Q: What does DFT-HSE06 give for interstitial H near the interface of monoclinic ZrO2(001) on amorphous SiO2 (6.8 Å into the amorphous SiO2 from interface 2, bonded to 1 O at charge +1, bonded to 1 Si at charge -1) (remark: one site in one model; shallow levels aren't counted; its depth differs with its charge)?
A: The stable charge q for E_F at the VBM of monoclinic ZrO2 is 1 e and the stable charge with the Fermi level at the CBM of monoclinic ZrO2 is -1 e.